Simulation summary

r²SCAN with HSE06 band edges run on Ag₆W₃O₈(TeO₃)₄ in C2/c, H interstitial (Hᵢ) finished: (+/-) defect level above the top of the valence band = 2.79 eV, (+/-) defect level below the bottom of the conduction band = 1.10 eV
DFT-HSE06 run on C₆H₁₂O₂ in P-1, H vacancy (VH), crystallographic site 2i, (x, y, z) = (0.13, 0.22, 0.2) finished: (+/0) defect level above the top of the valence band = 1.80 eV, (+/0) defect level below the bottom of the conduction band = 5.32 eV, (0/-) defect level above the top of the valence band = 6.51 eV, (0/-) defect level below the bottom of the conduction band = 0.61 eV